formula	space group	system	theory	result
SrVO₃	#11	(010) surface, slab thickness = 5.9 Å	HSEsol	E_vac − E_VBM 4.6 eV
Cs3RbGd4Se8	R-3m	-	HISS	hole conductivity effective mass (directional harmonic mean) 0.437 m_0; max. Γ phonon freq. (computed cell) 173.9 cm^-1; maximum atom-resolved spin moment 7.037 μB; RbGdSe₂–CsGdSe₂ mixing energy (R-3m endmembers as reference) 3.614 meV atom⁻¹